Crystal	System	Theory	Remark	Result
Ga-Zn-O in the amorphous phase (Ga:Zn at. ratio 1:5)	Zn atom (bonded to 5 O; 3.24 Å from the defect) at interstitial H (charge -1; as a hydroxyl; nearest metals Zn at 2.4 Å, Zn at 2.6 Å, Zn at 2.7 Å, Zn at 2.7 Å and Zn at 2.7 Å)	HSE06 on r2SCAN geometries	such values missed their lab check; a learned potential made the glass; metals trap two of the electrons, and in HSE06 such forms are almost never as stable as charge +1; includes a lasting rearrangement of the glass	C_Q (e²qQ/h) of ⁶⁷Zn -22.5 MHz
Ge(110) surface with each topmost Ge atom bonded to one H atom	etch step (*Ge)Ge(OH)3 + H2O(g) + NH3(g) → *GeH + Ge(OH)4(g) + NH3(g) (H2O breaking the last Ge-Ge back bond, with NH3 as the proton's relay; once the site has reacted with 2 H2O), 1.36 nm² supercell	HSE06-D3(BJ)//r2SCAN+rVV10	r2SCAN+rVV10 missed its lab check on barriers	ΔE‡ relative to the adsorbed reactants 0.94 eV; transition-state energy relative to the separated reactants -0.04 eV; overall reaction barrier, taken as the greatest climb from any state to a later one on the energy profile including desorption 0.94 eV
amorphous InGaZnO4 of low density (5.24 g/cm³)	O atom (bonded to 2 In, 1 Ga and 1 Zn; 3.46 Å from the defect) at an O vacancy holding one H (charge -1; as H on metal; the missing O was bonded to 1 In, 1 Ga and 1 Zn; nearest metals Ga at 1.5 Å, Zn at 1.7 Å, In at 2.3 Å, Zn at 3.0 Å and Zn at 3.3 Å)	LAK on r2SCAN geometries	such values missed their lab check; a learned potential made the glass; it may ionize in a larger cell; metals trap two of the electrons, and in HSE06 such forms are almost never as stable as charge +1; the sign means little, as η is near 1	C_Q(¹⁷O) -2.02 MHz
Ta substituting for one Al atom in the outermost atomic layer of Al-terminated NiAl(100)	-	rev-vdW-DF2	this method missed its lab check on pure metals	energy of segregation from the corresponding site 5.7 Å deep to this site (negative if favorable) 0.14 eV